PBEsol on rescaled r²SCAN geometries predicts that I trapped at a vacancy of O in IrO2 [P42/mnm] (remark: not checked against measurements; the small cell strains the interstitial, raising its energy) has a common logarithm of the vacancy content per matrix atom that puts half of the I in I–vacancy complexes at 100 °C of -62.4, a common logarithm of the vacancy content per matrix atom that puts half of the I in I–vacancy complexes at 400 °C of -34.6 and a common logarithm of the vacancy content per matrix atom that puts half of the I in I–vacancy complexes at 800 °C of -21.8.